DFT results

| formula | space group | case | functional | remark | ZFS parameter D (spin-spin only) [MHz] | magnitude of the zero-field splitting parameter E (spin-spin contribution only) [MHz] |
|---|---|---|---|---|---|---|
| 4H-SiC | P63mc | Mg on Si's site next to P on Si's site, 4H polytype, charge +1, spin 1, on the quasi-cubic site of Si and the quasi-cubic site of Si, about C1 symmetry | HSE06 | such values missed their lab check; not corrected for spin contamination; D's sign means little | -1585 | 477 |